Formula  Symmetry  System  Functional  Remark  Result
beta-Si3N4  -  interstitial C, spin magnetic moments of 1 and 2 μB in charge states +1 and 0, respectively, metastable in charge state +1  HISS  -  mass-weighted displacement ΔQ between charge states +1 and 0 8.50 amu^½ Å; largest single-atom relaxation between charge states +1 and 0 1.98 angstrom
monoclinic HfO2  -  C incorporated on the O sublattice paired with interstitial H, O site with 4 Hf ligands, mean bond length 2.20 Å, net spin moment 1 μB when the charge is 0 and 0 μB when it is -1, metastable geometry at charge 0  HISS  one charge is never the lowest (negative U)  mass-weighted displacement ΔQ between charge states 0 and -1 2.52 amu^½ Å; largest single-atom relaxation between charge states 0 and -1 0.20 angstrom
InGaZnO4 (indium gallium zinc oxide)  P2/m, no. 10  N incorporated on the O sublattice paired with an O vacancy, ordered cations, at the O sites with nearest neighbours 2 Ga + 2 Zn (d_avg = 1.99 Å) and 2 Ga + 2 Zn (d_avg = 1.99 Å), spin moment 1 μB in the +2 charge state and 0 μB in the +1 charge state, with the +2 state in a metastable geometry  HISS  the pair isn't bound at some charges  mass-weighted displacement ΔQ between charge states +2 and +1 3.13 amu^½ Å; largest single-atom relaxation between charge states +2 and +1 0.21 angstrom
near-interfacial H_i defect in an a-Al2O3/a-In3GaZn2O8 stack  -  3.2 Å from interface 1 in a-Al2O3, bonded to 1 O for q = +1 and to 3 Al for q = -1  HSE06  one site in one model; one charge is only metastable; this method missed its lab check; includes rebonding  mass-weighted displacement ΔQ between charge states +1 and -1 10.5 amu^½ Å
V_O near the Al2O3/GaN(0001) interface  -  depth 1.1 Å in the amorphous Al2O3 from interface 1 (Ga-polar (0001) GaN/a-Al2O3), site with 2 Al and 1 Ga neighbours  HSE06  one site in one model; includes a wider rearrangement of the stack; a lower structure may be missing; this method missed its lab check; includes rebonding  mass-weighted displacement ΔQ between charge states +2 and 0 15.0 amu^½ Å
wurtzite AlN  -  Ge incorporated on the N sublattice, spin magnetic moments of 2 and 3 μB in charge states +3 and +2, respectively  DD-r²SCAN  one charge is never the lowest (negative U)  mass-weighted displacement ΔQ between charge states +3 and +2 5.81 amu^½ Å; largest single-atom relaxation between charge states +3 and +2 0.62 angstrom
quartz (SiO2)  P3221, no. 154  interstitial Li, spin magnetic moments of 1 and 0 μB in charge states 0 and -1, respectively  DD-r²SCAN  one charge is never the lowest (negative U)  mass-weighted displacement ΔQ between charge states 0 and -1 11.65 amu^½ Å; largest single-atom relaxation between charge states 0 and -1 1.47 angstrom
Si-I  -  interstitial Mn, spin magnetic moments of 4 and 3 μB in charge states +1 and 0, respectively  r2SCAN  -  mass-weighted displacement ΔQ between charge states +1 and 0 1.14 amu^½ Å; largest single-atom relaxation between charge states +1 and 0 0.08 angstrom